First-principles data

YAu (space group Pm-3m, #221) (on the lattice of YCu) was studied in r2SCAN, where its density of states within about 0.2 eV of the Fermi energy equals 0.503 states/eV per atom and its Fermi velocity averaged over the Fermi surface equals 7.105 10⁵ m/s.
TaW2Mo (space group P2/m) was studied in EAM (force field) (remark: without LO-TO splitting), where its highest phonon wavenumber at q = 0 (without LO–TO splitting) equals 243 1/cm.
SnTiC$_2$ (space group R-3m, #166) (at 1.5 GPa) was studied in PBEsol, where its a-axis length equals 3.207 Å, its cell parameter along the c axis equals 15.51 Å, its ρ$_{calc}$ equals 6.873 g/cm³, its mean nearest-neighbour distance equals 2.233 Å, its shortest bond length from C to its first coordination sphere equals 2.206 Å and its longest C bond length in the first coordination shell equals 2.313 Å.
Within SCAN, SrPbZr2O6 (space group P4/mmm) is found to have an atomic volume of 14.3 Å³ per atom.
Within AM05, cubic perovskite PTO is found to have a direction-averaged hole mass m$_h$ (harmonic mean) of 0.424 mₑ.
Within PBE, IrPt$_7$Ge$_2$Si$_6$ (space group Pm, #6) is found to have an atomic volume of 15.6 Å³ per atom.
Within r2SCAN, zinc aluminate (ZnAl$_2$O$_4$) (space group Fd-3m, #227) (on the lattice of CdAl2O4) is found to have a calculated bandgap of 3.92 eV.
GeSi$_2$N$_4$ (space group Pm, #6) (+0.5% biaxial strain in the (100) plane) was studied in GFN1-xTB (tight binding) (remark: doubtful), where its electron effective mass m* equals 0.83 mₑ.
Hf$_4$S$_5$TeSe$_2$ (space group Cm, #8) was studied in PBEsol, where its formation enthalpy equals -1.41 eV atom⁻¹.
An atomically thin sheet of InGaSe$_2$ (+0.75% biaxial strain in its plane) was studied in LAK (remark: doubtful), where its ionization potential (IP) equals 6.21 eV.
Sr$_2$TiRuO$_6$ (space group P4/mmm, #123) (-1.5% biaxial strain in the (001) plane) was studied in PBE, where its atomic volume equals 12.0 Å³ per atom.
Within PBE, Tl$_2$CdSnTe$_4$ (space group I-42m, #121) (+0.75% uniaxial strain along [110]) is found to have a calculated bandgap of 0.46 eV.
Within AM05, Ir2Sb (space group Fm-3m) is found to have a calculated bandgap of 0.00 eV.
Within PBE, disilicon dinitride oxide (Si$_2$N$_2$O) (space group Cmc2$_1$, #36) is found to have an electron effective mass m* of 0.47 mₑ.
Within PET-OMAD-S (machine-learned potential), NbTi2Si6 (space group C222) (+1.5% uniaxial strain along [010]) is found to have a strain energy of 2.441 meV atom⁻¹ and a uniaxial stress (tension positive) of 3.679 GPa.
MoReS4 (space group P-6m2) was studied in PBE+D3(BJ), where its atomic volume equals 16.9 Å³ per atom.